Calculated properties

compound  space group  case  method  remark  result
Cu (fcc) sigma-3 (112)[1-10] symmetric tilt grain boundary containing Re  -  one solute atom per 0.63 nm²  PBEsol  only its sign in r2SCAN was checked against measurements  change in Griffith work of interfacial separation per solute atom (Rice-Wang, negative if embrittling), solute kept at the site where cleavage finds it 0.85 eV
Si–N scission reaction between F⁻ and a water-solvated silicon nitride cluster (Si(NH2)2(OH)-NH2)  -  3 further explicit waters, etchant at 1 mol/L, associative path  ωB97M-V/SMD//B3LYP-D4  this method missed its lab check  relative free energy ΔG of the adduct INT3 at 25 °C with the separated reactants as reference 34.9 kJ/mol
SiH4 on Si-terminated CoSi2(111) pre-covered with 3.4 EtCp nm⁻²  -  1.49 nm² cell  rev-vdW-DF2  the layer has a lower arrangement that the search missed  q_ads (Bader) 0.00 e; work function change upon adsorption, ΔΦ 0.05 eV; highest harmonic vibrational frequency of the adsorbate 2197 1/cm
wurtzite aluminum nitride  -  Be_Al-Ge_Al pair, charge +1, spin 1/2, about C1 symmetry, nucleus: Al with 4 N at 1.86 to 1.90 Å, 1.89 Å from the atom with the most spin  HSE06  the isotropic part lacks core polarization  aluminum-27 A-tensor principal value closest to zero -25.3 MHz; intermediate-magnitude principal value of the ²⁷Al hyperfine tensor -28.1 MHz; principal ²⁷Al hyperfine coupling of largest magnitude -28.9 MHz
CaF2  Fm-3m  interstitial La, in the lowest form on its migration path  PBEsol  not checked against measurements  relaxation volume for q = +3, EF at the VBM 40.7 Å³; relaxation volume (charge state +3, electron reservoir at the CBM) 73.2 Å³
amorphous In2O3  -  O atom (bonded to 4 In; 3.40 Å from the defect) at an O vacancy holding one H (charge +1; as H on metal; the missing O was bonded to 4 In; nearest metals In at 2.3 Å, In at 2.4 Å, In at 2.5 Å, In at 2.5 Å and In at 3.0 Å)  r²SCAN  not checked against measurements; a learned potential made the glass; without the cell's charged background, about 0.2 eV higher per unit of positive charge; with the core hole its sign may differ  initial-state O 1s core-level binding energy shift relative to the O average in the defect-free film 0.45 eV; defect-induced initial-state shift in the O 1s binding energy of the same atom 0.11 eV
cubic Y2O3  Ia-3  Al on Y's site next to a vacancy of O, charge 0, on the Y site with 6 O at 2.25 to 2.33 Å, atom: Y with 5 O at 2.22 to 2.30 Å, 2.3 Å from the defect  r2SCAN ΔSCF  such values missed their lab check, which had only other elements  Y 3d BE shift referenced to the same crystallographic site in the pristine host -0.12 eV; Y 3d BE shift referenced to the mean over Y sites in the pristine host -0.14 eV; initial-state contribution to the Y 3d core-level shift relative to the same site in the perfect crystal 0.24 eV; ΔEB(Y 3d) due to final-state effects (vs. the same site in the pristine host) -0.36 eV
amorphous Ga-Zn mixed oxide with a molar Ga-to-Zn ratio of 1:1  -  Zn atom (bonded to 4 O; 3.71 Å from the defect) at an O vacancy (charge 0; the missing O was bonded to 2 Ga and 1 Zn; nearest metals Ga at 1.7 Å, Zn at 1.9 Å, Ga at 2.9 Å, Ga at 3.0 Å and Ga at 3.6 Å)  LAK on r2SCAN geometries  such values missed their lab check; a learned potential made the glass; includes a lasting rearrangement of the glass  QCC C_Q for Zn-67 21.2 MHz